DFT results

1. Si(100)-(2×1), with one H on each dimer atom, then modified (added HCl: 2.5 per nm²), recoil ejection of H from the surface, kick along the outward normal to the H atom, which has 1 H-Si bond to the surface and lies 0.32 Å below the highest atom, 1.18 nm² cell at 0 K: r2SCAN d(H–Si) for the bond to the surface before the kick 1.48 Å, initial Bader charge of the H recoil atom -0.60 e